Computed values

optB88-vdW//rev-vdW-DF2 gives chd adsorbed on Rh(111) precovered with 1.9 (EtCp) per nm² (1.57 nm² cell, chd: 1,3-cyclohexadiene) (remark: the same calculation in rev-vdW-DF2 missed its lab check on clean surfaces) an adsorption energy (negative if bound) of -2.02 eV. ωB97M-V//r²SCAN+rVV10 predicts that Ti(OiPr)4 adsorbed on bare GaN(10-10) (associative (non-dissociative) adsorption at 0.55 nm⁻²) (remark: not checked against measurements) has an adsorption energy (negative if bound) of -4.57 eV.